DFT results

We ran r2SCAN on CaRhSi2 (Cmcm) and found that its calcium 3d density of states at the Fermi energy per eV per calcium atom is 0.29, its rhodium 4d density of states at the Fermi energy per eV per rhodium atom is 0.39 and its silicon 3p density of states at the Fermi energy per eV per silicon atom is 0.33.